Calculated properties

crystal	space group	theory	heat of formation [eV atom⁻¹]
ordered Ge$_{0.125}$Si$_{0.875}$	R3m, #160	DFT-HSE06	0.01